crystal	space group	theory	result
HfMo$_2$O$_6$	P2$_1$/c	DFT-r2SCAN	enthalpy of formation -2.65 eV atom⁻¹
Rh(BF4)F2	I4/mcm	DFT-r2SCAN	calculated band gap E$_g$ 0.00 eV